DFT results

Q: What does HSE06 on r2SCAN geometries give for GaAlAs2 (P-4m2) with Be on 12.5% of the Al sites (1.4×10²¹ cm⁻³) (ordered alloy, periodic array of neutral dopants, at the undoped r2SCAN lattice, no spin-orbit coupling) (remark: not checked against measurements)?
A: The band velocity at E_F normalised to the undoped value after correction for band folding by the dopant array is 1.02, the spectral weight of the unfolded band at the Fermi surface is 96 %, the projection of the band onto Be atoms at the Fermi surface is 1.9 % and the percentage contribution of the replaced atom to the undoped band at the Fermi level is 1.1 %.

Task: estimate the r²SCAN result for the 36 In atoms in non-crystalline In-Ga oxide of metal composition In:Ga = 1:1 (no defects, quench #5) (remark: not checked against measurements; a learned potential made the glass).
Answer: site-to-site standard deviation of the initial-state indium 1s core-level shift 0.31 eV, most negative initial-state In 1s XPS chemical shift from the mean binding energy -0.80 eV and initial-state E_B,max − ⟨E_B⟩ for the In 1s level of these atoms 0.65 eV

Q: What does r²SCAN give for an In atom (neighbours O at 2.16, 2.18, 2.19, 2.25, 2.29 and 2.46 Å; H at 2.11 Å; nearest metal In at 3.15 Å; 2.11 Å from the defect) at interstitial H (charge -1; as H on metal; nearest metals In at 2.1 Å, In at 2.2 Å, In at 2.4 Å, In at 2.5 Å and In at 3.2 Å) in am-In2O3 (remark: not checked against measurements; a learned potential made the glass; usually not the lowest form at this charge; includes a lasting rearrangement of the glass; without the cell's charged background, about 0.2 eV higher per unit of positive charge; with the core hole its sign may differ)?
A: The initial-state contribution to the In 1s binding energy shift from the average over In atoms in the defect-free film is 0.29 eV and the initial-state contribution to the In 1s binding energy shift, referenced to the same atom with no defect present is 0.24 eV.

Task: estimate the ωB97M-V/SMD//B3LYP-D4 result for hydrolysis of the Si–N bond in the SiCN cluster model SiF3-N(CH3)2 by H2O in aqueous solution (associative mechanism, in pure water, 3 extra water molecules treated explicitly) (remark: this method missed its lab check).
Answer: electronic energy of the fourth transition state relative to the separated reactants (Si-N breaks and 2 H transfers) -58.2 kJ/mol and electronic energy of the product complex relative to the isolated reactants -167.3 kJ/mol

Q: What does r²SCAN give for an N vacancy with added H near the interface of SiO2 on the polar faces of GaN (1.3 Å into the GaN from interface 1, the Ga face, (0001), of GaN against SiO2) (remark: one site in one model; one charge is only metastable; the passivant doesn't stay bonded at the defect; includes a wider rearrangement of the stack; its depth differs with its charge; the same calculation in HSE06 missed its lab check)?
A: The ε(0/-1) − E_VBM, GaN is 3.81 eV and the ε(0/-2) − E_VBM, GaN is 3.24 eV.

Task: estimate the PBEsol on HSE06 geometries result for a bismuth dopant on a hafnium site in monoclinic hafnium oxide (charge 0, spin 1/2, about C1 symmetry, nucleus: O with 2 Hf at 2.06 to 2.07 Å and 1 Bi at 2.19 Å, 2.19 Å from the atom with the most spin) (remark: this charge is never the stable one; the sign means little, as η is near 1).
Answer: ¹⁷O quadrupolar coupling constant C_Q -2.17 MHz

Task: estimate the PBE0-D3(BJ)/SMD//B3LYP-D4 result for the aqueous reaction of H2O2 with Ge(GeH3)2(OH)-GeH3 (a model cluster for germanium) that oxidizes the Ge–Ge bond (microsolvated by 3 additional H2O, etchant at 1 M, multistep oxidative route, not the lowest identified) (remark: this method missed its lab check; ωB97M-V's barriers for Ge and SiGe are far above those from measured etch rates).
Answer: largest free energy barrier at 25 °C measured from the reactants or any preceding minimum 153.2 kJ/mol

Task: estimate the rev-vdW-DF2 result for the band of the antisymmetric Si-N stretch of NH bonded to two Si (one mode per cell) at the reacting site after the step N-H* + MoF6 → N-MoF5* + HF on β-Si3N4(0001) with 6.0 NH2/nm² and 6.0 NH/nm² (slab model with a cell area of 1.5 nm²) (remark: other bonds also changed, which the equation doesn't show; the product may have lower forms).
Answer: average bond length for the stretching mode 1.717 angstrom

Task: estimate the rev-vdW-DF2 result for the sublimation Ce2(OtBu)8(s) → Ce2(OtBu)8(g) (molecular crystal, sp. gr. P21/c, Z(primitive) = 2) (remark: this method missed its lab check on differences between like compounds; probably too high, as the crystal has no thermal expansion or disorder; a very soft mode may overstate the entropy and pressure).
Answer: ΔS_sub(298 K, 1 bar) 291 J/(mol K)

Q: What does HISS give for a carbon dopant on a nitrogen site next to an aluminum monovacancy in wurtzite aluminum nitride (total magnetization (μB): 1 for q = -1, 0 for q = -2) (remark: one charge is never the lowest (negative U); such values missed their lab check)?
A: The E(q = -1, R_eq of q = -2) − E(q = -1, R_eq of q = -1) is 0.82 eV, the S_HR in charge state -1, from the geometry of charge state -2 is 12, the effective vibrational quantum ħΩ at charge -1 along the generalized coordinate Q between charge states -1 and -2 is 59 meV, the E(q = -2, R_eq of q = -1) − E(q = -2, R_eq of q = -2) is 0.85 eV, the S_HR in charge state -2, from the geometry of charge state -1 is 12 and the effective vibrational quantum ħΩ at charge -2 along the generalized coordinate Q between charge states -1 and -2 is 63 meV.

Task: estimate the LC-ωPBE-D3(BJ)/SMD//B3LYP-D4 result for the aqueous reaction of HF2⁻ and NH4⁺ with Si(NHSiH3)(OH)2-NHSiH3 (a model cluster for Si3N4) that breaks the Si–N bond (explicit solvation +3 H2O, 1 M etchant, components pre-bound, second alternative to the lowest path located, associative (addition first)) (remark: this method missed its lab check; ωB97M-V's Si-N barriers are far below those from measured etch rates).
Answer: largest free energy barrier at 25 °C measured from the reactants or any preceding minimum 58.6 kJ/mol

Q: What does LAK ΔSCF on r2SCAN geometries give for an O atom (neighbours Ga at 1.86 Å (which has 4 O), Ga at 1.87 Å (5 O), In at 2.05 Å (5 O); 3.35 Å from the defect) at an O vacancy (charge 0; the missing O was bonded to 1 In and 2 Ga; nearest metals Ga at 1.3 Å, Ga at 1.4 Å, In at 2.6 Å, Ga at 3.3 Å and In at 3.7 Å) in amorphous In-Ga oxide (In:Ga = 1:5) (remark: not checked against measurements; a learned potential made the glass)?
A: The ΔE_B(O 1s) with respect to the pristine-film O average is 0.18 eV.

Task: estimate the HSE06 result for a silver dopant on a zinc site next to a lithium dopant on a zinc site in wurtzite zinc oxide in P63mc (ground-state configuration in each charge state) (remark: the pair may not be bound; it may have changed its form; not checked against measurements).
Answer: defect level E(-1/-2) − E_v, (001) biaxial strain of +2% 1.810 eV

Task: estimate the r²SCAN result for polar orthorhombic (Pca21) ZrO2 with Mg on 6.25% of the cation sites and compensating vacancies on 3.12% of the O sites ((001) film at +2% biaxial strain, one quasi-random Zr30Mg2O62 cell, uniform polarization reversal with the polar and spacer layers swapping roles) (remark: not checked against measurements).
Answer: switching barrier E_b 17.1 meV per formula unit, total energy change on polarization reversal with the dopant configuration frozen 13.9 meV per formula unit and spontaneous polarization P_s (half the switched charge along c) 33.8 μC/cm2

Q: What does ωB97X-D3(BJ) give for the gas-phase ligand exchange SiH2I2 + Al(C2H5)3 → SiH2ICH2CH3 + Al(C2H5)2I?
A: The length of the reacting Si–I bond in the first reactant is 2.41 angstrom, the Mayer bond index for the Si-I bond that reacts in the first reactant is 1.18, the q_Hirshfeld(Si) in the first reactant is 0.24 e, the r(Al-C) for the reacting bond of reactant 2 is 1.96 angstrom, the Al–C Mayer bond order in the second reactant (reacting bond) is 1.03 and the Hirshfeld partial charge on the Al atom of the second reactant is 0.57 e.

Q: What does r2SCAN+rVV10 give for rock salt ZnO with Se on 4.17% of the anion sites (stress-free, Zn48O46Se2 cell)?
A: The mean q_B(Zn) is 1.31 e, the mean q_B(O) is -1.33 e and the mean q_B(Se) is -0.86 e.